Computed values

Formula; Symmetry; Theory; Remark; ħ²ω_p,xx² (along a) [eV²]; Squared Drude plasma energy, yy, along b [eV²]; Squared Drude plasma frequency in energy units, zz [eV²]
Ni3Sn4; C2/m; r2SCAN; not checked against measurements; 17.4; 33.5; 21.0